Calculated properties

At the r2SCAN+rVV10//rev-vdW-DF2 level, SiCl3N(CH3)2 adspecies on the Si termination of Mo3Si(110) (remark: the same calculation in rev-vdW-DF2 missed its lab check; an adsorbed state has a lower form, perhaps behind a barrier) shows an adsorption energy (negative if bound) of -0.87 eV and a formation energy (against CH4(g), NH3(g), SiH4(g), HCl(g) and H2(g)) of -1.87 eV.

At the harmonic transition-state theory on RPBE//rev-vdW-DF2 level, the reaction Ru(OH)F4* → RuOF4* + H* on Ru(0001) shows a log10 of the forward rate constant in s⁻¹ (200 °C) of 4.6, a log10 of the forward rate constant in s⁻¹ (300 °C) of 6.1, a log10 of the forward rate constant in s⁻¹ (400 °C) of 7.2 and a log10 of the backward rate constant in s⁻¹ (300 °C, per site at unit coverages) of 4.9.

At the r2SCAN ΔSCF level, an O atom (bonded to 1 Ti at 1.92 Å and 3 Hf at 2.19 to 2.43 Å; bonded to the added Ti; 4.2 Å into the monoclinic HfO2(010) from the electrode's outer plane) at Ti on Hf's site (3.2 Å into the monoclinic HfO2(010) from the electrode's outer plane) in a stack of O-enriched TiN(001)/monoclinic HfO2(010)/TiN(001) heterostructure (O excess of 3.7 nm⁻²) (remark: atoms' shifts narrowly missed their lab check; one small model of the interface) shows a core-level O 1s binding-energy shift (relative to the same atom without the defect) of 0.06 eV.

At the PBE0-D3(BJ)//ωB97X-D3(BJ) level, the product complex of the gas-phase reaction Si(OCH3)3(CH2CH2CH3) + Si(OH)(OSiH3)3 → Si(OCH3)2(CH2CH2CH3)(OSi(OSiH3)3) + CH3OH (singlet; second reactant: a molecular model of a lone silanol; surface modeled: silica) (remark: not checked against measurements) shows an enthalpy at 298 K relative to the separated reactants of -69.4 kJ/mol.

According to optB88-vdW on rev-vdW-DF2 geometries, an ordered monolayer of the phosphonic acid C11H25O3P (R-PO(OH)2 → RPO3H* + H*, R = undecyl, H* on a surface anion) on bare (001)-oriented monoclinic HfO2 surface (remark: this kind of calculation missed its lab check; at one density or more, includes a rearrangement of the surface; at one density or more, protons moved, so the layer isn't quite the equation's product) has a packing density with the lowest energy per molecule (out of 2.53 and 3.79) of 2.53 molecules/nm².

According to LAK ΔSCF on r2SCAN geometries, a Ga atom (neighbours O at 1.82, 1.85, 1.90 and 2.31 Å; H at 1.69 Å; nearest metal Ga at 2.95 Å; 1.69 Å from the defect) at an O vacancy holding one H (charge +1; as H on metal; the missing O was bonded to 3 In and 1 Ga; nearest metals Ga at 1.8 Å, In at 2.3 Å, In at 2.4 Å, Ga at 3.2 Å and In at 3.3 Å) in amorphous indium gallium oxide with an atomic In:Ga ratio of 1:1 (remark: not checked against measurements; a learned potential made the glass; without the cell's charged background, about 0.2 eV higher per unit of positive charge) has a core-level Ga 2p binding-energy shift (relative to its element's mean in the defect-free film) of 0.11 eV.

According to r2SCAN + T-matrix and Boltzmann transport, Rh substituting for C (Rh_C) in 3C-SiC (+1 charge state, 1 × 10²⁰ defects per cm³, excluding phonon scattering by free carriers) (remark: this method missed its lab check on dopants that give free carriers; may not be converged in the phonon mesh) has a lattice thermal conductivity at 300 K (with only the defect's mass change) of 206 W/(m K).

According to LAK on r2SCAN geometries, an In atom (bonded to 5 O; 3.90 Å from the defect) at interstitial H (charge -1; as H on metal; nearest metals Zn at 1.7 Å, In at 2.0 Å, Zn at 2.7 Å, In at 2.8 Å and In at 3.2 Å) in amorphous indium zinc oxide with an atomic In:Zn ratio of 2:1 (remark: such values missed their lab check, which had only other elements; a learned potential made the glass; usually not the lowest form at this charge) has a quadrupole coupling C_Q of ¹¹⁵In of -201 MHz.